DFT results

When the dissociation of adsorbed SiHF₃ into adsorbed SiF₃ and H on Mo(110) is calculated with RPBE//rev-vdW-DF2 (remark: it probably has a faster way to split; no saddle, as the path falls straight to the products; the reactant is unbound in this method, so this means little; the top lies below the separated reactants or products), the energy of the proposed path's top above the adsorbed reactant is -0.03 eV. When Al(CH₃)₂Cl₂(ads) → Al(CH₃)₂Cl(ads) + Cl(ads) on Al-terminated γ-TiAl(110) is calculated with r²SCAN+rVV10//rev-vdW-DF2 (remark: the same calculation in rev-vdW-DF2 missed its lab check; no saddle was found on the path; the slab's lower magnetic state isn't used), the energy of the proposed path's top above the adsorbed reactant is 0.34 eV. We ran optB88-vdW//rev-vdW-DF2 on splitting of chemisorbed CH₃N(CH₃)CHCH(CH₃)O into adsorbed CH₃N(CH₂)CHCH(CH₃)O and a hydrogen adatom on Si-terminated NiSi₂(111) (remark: the same calculation in rev-vdW-DF2 missed its lab check; no saddle was found on the path) and found that its energy of the proposed path's top above the adsorbed reactant is 0.83 eV. We ran rev-vdW-DF2 on the loss of one Cl atom from adsorbed AlH(CH₃)₂Cl to the Al/Co-terminated CoAl(110) surface, leaving AlH(CH₃)₂* and Cl* (remark: this method missed its lab check; no saddle, as the path falls straight to the products; further bonds break past the saddle; the top lies below the separated reactants or products) and found that its energy of the proposed path's top above the adsorbed reactant is -0.10 eV. We ran RPBE//rev-vdW-DF2 on the reaction SiCl3* → SiCl2* + Cl* on Rh(211) (remark: no saddle was found on the path; the top lies below the separated reactants or products) and found that its energy of the proposed path's top above the adsorbed reactant is -0.31 eV. When the reaction W(CH3C(CH2)(CH3)N)((CH3)3CN)(N(CH3)2)2* → W((CH3)3CN)(N(CH3)2)2* + CH3C(CH2)(CH3)N* on W(110) is calculated with r²SCAN+rVV10//rev-vdW-DF2 (remark: the same calculation in rev-vdW-DF2 missed its lab check; no saddle, as the path falls straight to the products), the energy of the proposed path's top above the adsorbed reactant is 0.19 eV. When H scission step SiH₃OC(CH₃)(CHC(CH₃)(O))* → SiH₂OC(CH₃)(CHC(CH₃)(O))* + H* on the (111) facet of Ir is calculated with r²SCAN+rVV10//rev-vdW-DF2 (remark: the same calculation in rev-vdW-DF2 missed its lab check; a lower, chelated state may have been missed; the barrier may be far too high, as the path may not begin at the reactant's lowest pose; it probably has a faster way to split; no saddle was found on the path; further bonds break past the saddle), the energy of the proposed path's top above the adsorbed reactant is 0.87 eV. We ran r²SCAN+rVV10//rev-vdW-DF2 on the reaction Ni(CH3C(O)CC(CH3)O)(acac)* → Ni(acac)* + CH3C(O)CC(CH3)O* on Al/Ni-terminated NiAl(110) (acac: acetylacetonate) (remark: the same calculation in rev-vdW-DF2 missed its lab check; no saddle was found on the path) and found that its energy of the proposed path's top above the adsorbed reactant is 0.23 eV. When the elementary step *Co(CH₃NC(CH₃)NCH₂)(Me-amd) → *Co(Me-amd) + *CH₃NC(CH₃)NCH₂ over Co/Si-terminated CoSi(100) (Me-amd: N,N'-dimethylacetamidinate) is calculated with RPBE//rev-vdW-DF2 (remark: no saddle, and the path may rise further), the energy of the proposed path's top above the adsorbed reactant is 0.17 eV. We ran r²SCAN+rVV10//rev-vdW-DF2 on the reaction Zn(C2H5)(hfac)* → Zn(hfac)* + C2H5* on Ru(0001) (hfac: hexafluoroacetylacetonate) (remark: the same calculation in rev-vdW-DF2 missed its lab check; no saddle, as the path falls straight to the products) and found that its energy of the proposed path's top above the adsorbed reactant is 0.10 eV and its energy of the proposed path's top relative to the gas-phase reactant is -3.59 eV. We ran RPBE//rev-vdW-DF2 on the reaction CH3N(CH3)CH2CH* → N(CH3)2* + CH2CH* on Si-terminated CoSi2(111) (remark: no saddle was found on the path) and found that its energy of the proposed path's top above the adsorbed reactant is 0.80 eV. When the reaction Al(CH3CH(CH2)CH3)2Br* → Al(CH3CH(CH2)CH3)Br* + CH3CH(CH2)CH3* on Al-terminated Al3Ti(110) is calculated with rev-vdW-DF2 (remark: this method missed its lab check; no saddle, as the path falls straight to the products; the top lies below the separated reactants or products), the energy of the proposed path's top above the adsorbed reactant is -0.08 eV and the energy of the proposed path's top relative to the gas-phase reactant is -1.50 eV. When the reaction SiOH* → OH* + Si* on Ru/Si-terminated CsCl-type RuSi(110) is calculated with optB88-vdW//rev-vdW-DF2 (remark: the same calculation in rev-vdW-DF2 missed its lab check; no saddle was found on the path), the energy of the proposed path's top above the adsorbed reactant is 1.21 eV. When P2(ads) → 2 P(ads) on mixed-terminated (Al/Ir) IrAl(110) is calculated with r²SCAN+rVV10//rev-vdW-DF2 (remark: the same calculation in rev-vdW-DF2 missed its lab check; an adsorbate's atoms are at most weakly bonded to each other; no saddle, and the path may rise further), the energy of the proposed path's top above the adsorbed reactant is 0.04 eV. We ran optB88-vdW//rev-vdW-DF2 on splitting of chemisorbed SiBr₂CH₃ into adsorbed SiBrCH₃ and a bromine adatom on Si-terminated NbSi₂(101̄2) (remark: the same calculation in rev-vdW-DF2 missed its lab check; no saddle, as the path falls straight to the products) and found that its energy of the proposed path's top above the adsorbed reactant is 0.11 eV. When the reaction Ni(CH3N(CH2)CH2CH2N(CH3)CH3)Cl2* → NiCl2* + CH3N(CH2)CH2CH2N(CH3)CH3* on Ni/Si-terminated NiSi(111) is calculated with optB88-vdW//rev-vdW-DF2 (remark: the same calculation in rev-vdW-DF2 missed its lab check; the barrier may be far too high, as the path may not begin at the reactant's lowest pose; no saddle, as the path falls straight to the products), the energy of the proposed path's top above the adsorbed reactant is 0.26 eV. We ran RPBE//rev-vdW-DF2 on splitting of chemisorbed SiHBr₂ into adsorbed SiHBr and a bromine adatom on Si-terminated TaSi₂(101̄2) (remark: no saddle was found on the path) and found that its energy of the proposed path's top above the adsorbed reactant is 0.17 eV. We ran r²SCAN+rVV10//rev-vdW-DF2 on the reaction HCN* → CN* + H* on Si-terminated hexagonal MoSi2(10-11) (remark: the same calculation in rev-vdW-DF2 missed its lab check; the surface itself rearranges; no saddle, as the path falls straight to the products) and found that its energy of the proposed path's top above the adsorbed reactant is 1.33 eV and its energy of the proposed path's top relative to the gas-phase reactant is -0.96 eV. We ran RPBE//rev-vdW-DF2 on the reaction NO* → N* + O* on Si-terminated ZrSi2(021) (axes c < a < b) (remark: the surface itself rearranges; no saddle was found on the path) and found that its energy of the proposed path's top above the adsorbed reactant is 0.23 eV. We ran RPBE//rev-vdW-DF2 on Rh(CH₃CH(CH₂)CH₃)F₂* → RhF₂* + CH₃CH(CH₂)CH₃* on the Al/Rh-terminated RhAl(110) surface (remark: no saddle, as the path falls straight to the products) and found that its energy of the proposed path's top above the adsorbed reactant is 1.38 eV. When the dissociation of Al(N(CH₃)₂)Br* into AlBr* and N(CH₃)₂* on Al/Sc-terminated Al₃Sc(111) is calculated with r²SCAN+rVV10//rev-vdW-DF2 (remark: the same calculation in rev-vdW-DF2 missed its lab check; no saddle was found on the path), the energy of the proposed path's top above the adsorbed reactant is 0.73 eV. When the elementary step Al(CH₃)Cl₂* + * → AlCl₂* + CH₃* on Ni(111) is calculated with optB88-vdW//rev-vdW-DF2 (remark: the same calculation in rev-vdW-DF2 missed its lab check; a bond is so stretched that an adsorbate may be little more than its pieces; no saddle, as the path falls straight to the products), the energy of the proposed path's top above the adsorbed reactant is 0.27 eV. When ZnCl_ads → Zn_ads + Cl_ads on the (0001) surface of cobalt is calculated with rev-vdW-DF2 (remark: this method missed its lab check; no saddle was found on the path), the energy of the proposed path's top above the adsorbed reactant is 0.13 eV. We ran RPBE//rev-vdW-DF2 on the surface reaction SiH₂Cl* → SiH₂* + Cl* on the Si-terminated PtSi(011) surface (axes b < a < c) (remark: no saddle, as the path falls straight to the products) and found that its energy of the proposed path's top above the adsorbed reactant is 0.63 eV.